DFT results

* polar orthorhombic (Pca21) ZrO2 with Ga on 3.12% of the cation sites and F on 1.56% of the anion sites, stress-free, one quasi-random Zr31GaO63F cell: PBEsol (remark: not checked against measurements) Hill average of the bulk modulus, KH 200 GPa, Hill-averaged shear modulus 99 GPa
* orthorhombic Pca2_1 ZrO2:Ce with Ce on 12.5% of cation sites and the dopants put into adjacent cation planes in turn, the planes normal to the polar phase's c axis, stress-free, Zr28Ce4O64 cell: PBEsol (remark: not checked against measurements) Hill average of the bulk modulus, KH 206 GPa, Hill-averaged shear modulus 93 GPa
* polar orthorhombic (Pca21) HfO2 with Al on 6.25% of the cation sites and compensating vacancies on 1.56% of the O sites, stress-free, one quasi-random Hf30Al2O63 cell: r²SCAN (remark: not checked against measurements) Hill average of the bulk modulus, KH 199 GPa, Hill-averaged shear modulus 94 GPa
* polar orthorhombic (Pca2_1) ZrO2, Y on 3.12% of cation sites, Sc on 3.12% of cation sites, compensating O vacancies on 1.56% of O sites, stress-free, one quasi-random Zr30YScO63 cell: r²SCAN (remark: not checked against measurements) Hill average of the bulk modulus, KH 202 GPa, Hill-averaged shear modulus 99 GPa
* polar orthorhombic (Pca21) ZrO2 with Ge on 3.12% of the cation sites and Ti on 3.12% of the cation sites, stress-free, one quasi-random Zr30GeTiO64 cell: r2SCAN+rVV10 (remark: not checked against measurements) Hill average of the bulk modulus, KH 183 GPa, Hill-averaged shear modulus 98 GPa
* polar orthorhombic (Pca21) HfO2 with Nd on 12.5% of the cation sites and compensating vacancies on 3.12% of the O sites, stress-free, one quasi-random Hf28Nd4O62 cell: r²SCAN (remark: not checked against measurements; the polar phase is strongly distorted) Hill average of the bulk modulus, KH 190 GPa, Hill-averaged shear modulus 89 GPa
* monoclinic (P21/c) HfO2 with Y on 6.25% of the cation sites, Gd on 6.25% of the cation sites and compensating vacancies on 3.12% of the O sites, stress-free, one quasi-random Hf28Y2Gd2O62 cell: r2SCAN+rVV10 (remark: not checked against measurements) Hill average of the bulk modulus, KH 191 GPa, Hill-averaged shear modulus 93 GPa
* polar orthorhombic (Pca21) HfO2 with 6.25% Ce on the cation sites, the dopants filling adjacent cation planes in turn, normal to the b axis, stress-free, Hf30Ce2O64 cell: r2SCAN+rVV10 (remark: not checked against measurements) Hill average of the bulk modulus, KH 224 GPa, Hill-averaged shear modulus 116 GPa
* polar orthorhombic (Pca21) Hf0.5Zr0.5O2 with Mn on 9.38% of the cation sites and compensating vacancies on 4.69% of the O sites, stress-free, one quasi-random Zr15Hf14Mn3O61 cell: LDA (remark: not checked against measurements; the gap is narrow, which makes responses unsure) Hill average of the bulk modulus, KH 204 GPa, Hill-averaged shear modulus 83 GPa
* polar orthorhombic (Pca2_1) HfO2, Y on 6.25% of cation sites, Ti on 3.12% of cation sites, compensating O vacancies on 1.56% of O sites, stress-free, one quasi-random Hf29Y2TiO63 cell: PBEsol (remark: not checked against measurements) Hill average of the bulk modulus, KH 213 GPa, Hill-averaged shear modulus 102 GPa
* polar orthorhombic (Pca21) Hf0.5Zr0.5O2 with Gd on 6.25% of the cation sites and compensating vacancies on 1.56% of the O sites, stress-free, one quasi-random Hf15Zr15Gd2O63 cell: LDA (remark: not checked against measurements) Hill average of the bulk modulus, KH 222 GPa, Hill-averaged shear modulus 104 GPa
* Sr,Ta-codoped polar orthorhombic ZrO2 (Pca2₁) with 3.12% Sr and 6.25% Ta on the cation sites, stress-free, one quasi-random Zr29Ta2SrO64 cell: LDA (remark: not checked against measurements) Hill average of the bulk modulus, KH 217 GPa, Hill-averaged shear modulus 106 GPa